Computed values

Calculations on Ga15AlN16 (210) [Im-3m] with r2SCAN yield a specific surface energy of 1.4 J m⁻².